Computed values

* Ta5W4Cu [P4/mmm], (101) surface, 12.6 Å film: EAM (force field) E_surf 2.63 J m-2
* RbSbTe2 [R3m], (11-20) face, 6.7 Å thin film: r2SCAN (remark: doubtful: it includes the strain energy of another functional's geometry) E_surf 0.30 J m-2
* Th2Pd2In [P4/mbm], (100) surface, 11.7 Å film: PET-MAD-S 1.6 (machine-learned potential) E_surf 1.51 J m-2
* BaAg2GaGe [P4/nmm], (100) face, 9.1 Å thin film: LDA E_surf 1.06 J m-2